{"compound": "K2PbSeTe (010)", "space_group": "P21/m", "system": "slab thickness = 13.5 Å", "method": "r2SCAN+rVV10+SOC", "CBM depth below vacuum [eV]": 2.6}